Calculated properties

CrP2O7 (space group P2_1, #4), double counting: following, kelvin: 600 / PBEsol+DMFT at 600 K / magnetic-ion contribution to the states at the poorer edge of that gap: 73 %